SrPt4Ge12 (Im-3), Au substituting for Pt, 12.5% Au | r²SCAN+SOC | electronic density of states near the Fermi level (within about 0.4 eV) 0.456 states/eV per atom